HSE06-D3(BJ)//r2SCAN+rVV10 gives the reaction Ga-O-H* + LaCp3 → Ga-O-La(C5H5)2* + CpH (next cycle's ligand exchange; following O-H* + GaMe3 → O-GaMe2* + CH4 and then O-GaMe2* + H2O → O-GaMe(OH)* + CH4 and then O-GaMe(OH)* + H2O → O-Ga(OH)2* + CH4; the grafted Ga is bonded to one O and one OH of the surface) on α-cristobalite SiO₂(101) surface with 4.9 single silanol groups/nm² (1.63 nm² cell) (remark: not checked against measurements; the reference surface relaxed to a lower form; the starting fragment isn't quite the equation's) a pre-reaction adsorption energy (negative = energetically favorable) of -1.55 eV, a reaction energy with reactants and products at infinite separation of -0.86 eV, an energy change on going from infinitely separated reactants to surface-bound products, before any desorb of -1.69 eV and an E_des of the gas-phase product of 0.84 eV.
RPBE//r2SCAN+rVV10 predicts that the reaction Si3H8(g) → SiH(SiH3)2* + H* (dissociative adsorption; SiH(SiH3)2 goes to the Ge rest atom and H to the Ge adatom) at an adatom and the nearest rest atom (bare Ge and bare Ge) on clean Ge(111) 2×2 surface with Ge adatoms (1.66 nm² cell) (remark: not checked against measurements) has a ΔE_ads before reaction (negative if bound) of 0.26 eV and a reaction energy relative to the separated reactants of 0.80 eV.
rev-vdW-DF2//r2SCAN+rVV10 predicts that the etch step (*N)3SiF + HCl(g) → (*N)2SiClF + *NH (HCl breaking the Si-N back bond) on amorphous Si₃N₄ functionalized with NH₂ (4.3/nm²) and NH (4.3/nm²) (at the Si that starts bonded to F at 1.61, N at 1.74, N at 1.74 and N at 1.75 Å, whose 1.74 Å bond breaks, 1.16 nm² cell) (remark: not checked against measurements; a proton is already shared or passed in the adsorbed state; one patch of a glass that a learned potential made; one site of one small amorphous model; the surface is metastable, as it has a lower form) has an energy of adsorption before reaction (negative = favourable) of -1.01 eV.
r2SCAN+rVV10 gives the reaction SiH3CH3(g) + H* → SiH2CH3* + H2(g) (exchange with a surface group; the two bonds swap partners) at a surface Si atom on H/Si(111) (1.15 nm² cell) (remark: not checked against measurements) a ΔE_ads before reaction (negative if bound) of -0.15 eV, an energy of the separated products relative to the separated reactants of -0.20 eV, a reaction energy excluding product desorption (separated reactants to adsorbed products) of -0.22 eV and a desorption energy of the gas-phase product of 0.02 eV.